- Na₂CaSnBr₆ (R3): MACE-MPA-0 (machine-learned potential) (remark: without LO-TO splitting) top optical phonon 175 cm⁻¹
- Pd₃In₂ (I4/mmm), constrained to the Pd₃Al₂ lattice: HSE06 (remark: without LO-TO splitting) top optical phonon 237 cm⁻¹